Q: What does PBEsol on r2SCAN+rVV10 geometries give for an isolated slab with 6 metal-atom layers built from bulk P21/c Hf0.5Zr0.5O2 in the (100) orientation (Hf planes alternating with Zr planes, H2O coverage: 1 per 27 Å² cell on each face) (remark: the same calculation in r2SCAN+rVV10 missed its lab check)?
A: The surface formation energy (mean of both faces, relative to the crystal and free H2O at 0 K) is 0.67 J m⁻² and the ΔE_ads per H2O vs. the bare slab (exothermic if negative) is -1.760 eV.

Task: estimate the rev-vdW-DF2 result for diffusion of B toward the bulk at the Ni/Si-terminated NiSi(111) surface (axes b < a < c, 1.3 B atoms/nm², from its most stable site on the surface to that up to 2.15 Å deep) (remark: not checked against measurements).
Answer: ZPE-uncorrected overall barrier 0.94 eV, ΔE_ZPE (transition state minus initial state) -0.01 eV and preexponential factor A at 300 °C 5.6e+12 s⁻¹